VTaRu2O8 (Imm2), (010) in-plane biaxial strain of +2.4% / DFT (r2SCAN) (remark: doubtful) / strain energy per atom: 19.83 meV atom⁻¹
TaP (I41md), +1.5% biaxial strain in the (100) plane / SCAN / strain energy per atom: 7.014 meV atom⁻¹ / direction-averaged in-plane stress σip (positive for tension): 5.097 GPa
Ni7Ta (Fm-3m), under uniaxial strain of -3% in the [110] direction / EAM (force field) / strain energy per atom: 9.067 meV atom⁻¹ / uniaxial stress (tension positive): -8.800 GPa
ordered Cd2Mg0.5Hg0.5BeTe4 (Imm2), sheared by +1.2% between the [001] and [010] axes / PET-OMat-S (machine-learned potential) / strain energy per atom: 0.331 meV atom⁻¹ / τ_shear: 0.272 GPa
CuPt7 (Fm-3m), under uniaxial strain of -1% in the [111] direction / PET-OMAD-S (machine-learned potential) / strain energy per atom: 1.092 meV atom⁻¹ / uniaxial stress (tension positive): -2.428 GPa
Sn2Pb3MgSe6 (P3m1), under uniaxial strain of +1% in the [11-20] direction / DFT (PBEsol) / strain energy per atom: 0.467 meV atom⁻¹ / uniaxial stress (tension positive): 0.585 GPa
Cu2GeSe3 (Cc), -0.5% uniaxial strain along [100] / DFT (PBEsol) / strain energy per atom: 0.150 meV atom⁻¹ / uniaxial stress (tension positive): -0.411 GPa
KTaO3 (Pm-3m), +1% biaxial strain in the (110) plane / DFT (PBEsol) / strain energy per atom: 2.971 meV atom⁻¹ / direction-averaged in-plane stress σip (positive for tension): 3.869 GPa
BiBa2Li2Sb (Imma), (001) in-plane biaxial strain of +1% / DFT (PBEsol) / strain energy per atom: 1.005 meV atom⁻¹ / direction-averaged in-plane stress σip (positive for tension): 0.596 GPa
HfCuPb (Pnma), -2% biaxial strain in the (100) plane / MACE-MPA-0 (machine-learned potential) (remark: doubtful: it relaxed to a cell whose proportions differ from the given one's by over 8%) / strain energy per atom: 8.197 meV atom⁻¹ / direction-averaged in-plane stress σip (positive for tension): -3.332 GPa
In (I4/mmm), +3% uniaxial strain along [001] / SCAN (remark: doubtful: the k-mesh, or the interpolation on it, may be too coarse) / strain energy per atom: 1.294 meV atom⁻¹ / uniaxial stress (tension positive): -0.123 GPa
ordered Sn1.5Si1.5N4 (C2), under uniaxial strain of +1.5% in the [001] direction / PET-OMat-S+D3(BJ) (machine-learned potential) / strain energy per atom: 1.238 meV atom⁻¹ / uniaxial stress (tension positive): 2.229 GPa